DFT results

crystal, space group, case, functional, remark, mean electron mass [m_e]
HfSiC₂, "P3m1, No. 156", -, GGA-PBE, doubtful, 0.61
Al₂PCl₂Br, "P2/m, No. 10", -, rev-vdW-DF2, -, 0.54
MgPbO₂, "P4mm, No. 99", -, revTPSS, -, 0.68
Sr₂PbHf₃O₉, "P4/mmm, No. 123", under an applied pressure of 4 GPa, GGA-PBE, -, 0.83